DFT results

Hg0.125Mg0.875S0.1875Se0.5Te0.3125/CdSe on ZnTe(001) by HSE06 + SOC -> conduction band discontinuity ΔEc (positive if higher in CdSe) -0.692 eV, valence band discontinuity ΔEv (positive if higher in Hg0.125Mg0.875S0.1875Se0.5Te0.3125) -0.108 eV, theoretical bandgap of Hg0.125Mg0.875S0.1875Se0.5Te0.3125 2.181 eV, theoretical bandgap of CdSe 1.381 eV